[HSE06 on r2SCAN geometries] a-InGaZnO4, H atom (neighbours Zn at 1.61 Å (which has 3 O), Ga at 1.90 Å (5 O); nearest O at 2.55 and 2.55 Å) at an O vacancy holding one H (charge -1; as H on metal; the missing O was bonded to 1 In, 1 Ga and 1 Zn; nearest metals In at 1.6 Å, Ga at 1.7 Å, Zn at 2.5 Å, Zn at 2.7 Å and Ga at 3.7 Å) (remark: such values missed their lab check, which had only other elements; a learned potential made the glass; metals trap two of the electrons, and in HSE06 such forms are almost never as stable as charge +1): ²H NMR quadrupolar coupling parameter C_Q = 0.063 MHz, asymmetry η_Q of the quadrupole coupling tensor = 0.33